| compound | case | functional | remark | forward barrier on the proposed reaction coordinate, measured from the adsorbed reactant [eV] |
|---|---|---|---|---|
| surface reaction IrCl(CO)₃_ads → Ir(CO)₃_ads + Cl_ads on Ir(111) with 5.8 × 10¹⁴ cm⁻² of preadsorbed CH₃ | surface cell area 1.03 nm² | RPBE//rev-vdW-DF2 | an adsorbed state may be short-lived; no saddle, as the path falls straight to the products; the reactant is unbound in this method, so this means little | 0.16 |